Calculated properties

r2SCAN on r2SCAN+rVV10 geometries predicts that a surface Ir atom (bonded to H and 9 Ir; 1.2 Å below the adsorbate-free surface's top heavy atom; one of 3 alike) beside intact adsorbed GaEt3 on Ir(111), with a quarter layer of O in fcc hollows (2×2) (coverage 0.98 per nm²) (remark: at best metastable, as a reacted form is lower) has a ground-state QTAIM charge of Ir of -0.03 e and a Bader charge on Ir in the core-hole state, including the charge of the hole of -0.18 e.